Computed values

K2ZnSiS4 (I-4) by r²SCAN+D3(BJ)-ATM (remark: doubtful: it includes the strain energy of another functional's geometry) -> formation energy per atom -1.25 eV atom⁻¹
GePb₂Te₃ (P-3m1, no. 164) by DFT (LDA) -> formation energy per atom -0.25 eV atom⁻¹
Ba₂AuAs (R3m, no. 160) by DFT-PBEsol -> formation energy per atom -0.84 eV atom⁻¹
Co2In2Ge (P-3m1) by optB88-vdW -> formation energy per atom -0.02 eV atom⁻¹
In2AlSbAs2 (Cm) by PET-OMAD-S (machine-learned potential) -> formation energy per atom -0.20 eV atom⁻¹
NaInS2 (R-3m) by DFT-PBEsol -> formation energy per atom -0.91 eV atom⁻¹
YCoIn5 (P4/mmm) by MS1 -> formation energy per atom -0.33 eV atom⁻¹
GaAl₄P₂N₃ (C2, no. 5) by PET-OMAD-S (machine-learned potential) -> formation energy per atom -0.84 eV atom⁻¹
Hg₂Sn₂As₃Sb (C2, no. 5) by DFT-HSE06 -> formation energy per atom -0.05 eV atom⁻¹
hR24-WB3 (R-3m) by DFT-PBEsol -> formation energy per atom -0.32 eV atom⁻¹
MgIr₂ (Fd-3m, no. 227) by MS0 -> formation energy per atom -0.18 eV atom⁻¹
HfTaTi₂N₄ (I4/mmm, no. 139) by DFT-r2SCAN -> formation energy per atom -1.70 eV atom⁻¹
Ru₃Ni₂ (Cmmm, no. 65) by PET-OMat-S (machine-learned potential) -> formation energy per atom 0.15 eV atom⁻¹
BaIr2B2 (Fddd) by DFT (LDA) -> formation energy per atom -0.52 eV atom⁻¹
Au₅Sn (C2/m, no. 12) by DFT-HSE06 -> formation energy per atom -0.03 eV atom⁻¹ [experimental value: Au5Sn (ζ′, hcp, R32): formation enthalpy = -34.8 kJ/mol]
Y₂AsPSe₈ (C2, no. 5) by SevenNet-0+D3(BJ) (machine-learned potential) (remark: doubtful: it relaxed to a cell whose proportions differ from the given one's by over 8%) -> formation energy per atom -0.77 eV atom⁻¹
VAl (Cm, no. 8) by DFT-HSE06 (remark: doubtful: it includes the strain energy of another functional's geometry) -> formation energy per atom -0.26 eV atom⁻¹
YIr₂Al₃ (P6/mmm, no. 191) by LAK -> formation energy per atom -0.96 eV atom⁻¹
SnGe₂Si₂ (Imm2, no. 44) by PET-MAD-S 1.6 (machine-learned potential) -> formation energy per atom 0.08 eV atom⁻¹
MgCd4Hg3Se8 (P3m1) by DFT (LDA) (remark: doubtful: it includes the strain energy of another functional's geometry) -> formation energy per atom -0.48 eV atom⁻¹
Ba₂Zn₂SiAl (P-6m2, no. 187) by PET-MAD-S 1.6 (machine-learned potential) -> formation energy per atom -0.33 eV atom⁻¹
HfTiAuCu (P4mm, no. 99) by optB88-vdW (remark: doubtful: it includes the strain energy of another functional's geometry) -> formation energy per atom -0.36 eV atom⁻¹
LaAg₃Ga (Cm, no. 8) by PET-OMat-S (machine-learned potential) -> formation energy per atom -0.29 eV atom⁻¹
In₅AlP₆ (P3m1, no. 156) by r²SCAN+SOC -> formation energy per atom -0.42 eV atom⁻¹
ZnSc2O (R3m) by WC (remark: doubtful: it includes the strain energy of another functional's geometry) -> formation energy per atom -1.59 eV atom⁻¹
Ru2Cu3 (I4/mmm) by r²SCAN+D3(BJ) -> formation energy per atom 0.30 eV atom⁻¹
CaZn₃SSe₃ (P3m1, no. 156) by DFT-r2SCAN -> formation energy per atom -1.09 eV atom⁻¹
HfScB₄ (P6/mmm, no. 191) by DFT-r2SCAN -> formation energy per atom -1.01 eV atom⁻¹
Ge3S2Se4 (P3m1) by DFT (LDA) -> formation energy per atom -0.21 eV atom⁻¹
Zr₃As (Pm-3n, no. 223) by DFT-PBEsol -> formation energy per atom -0.48 eV atom⁻¹
BaRa2PbF8 (P4/mmm) by DFT-HSE06 -> formation energy per atom -3.56 eV atom⁻¹
CuAlSn₂O₆ (R3, no. 146) by DFT-PBEsol -> formation energy per atom -1.71 eV atom⁻¹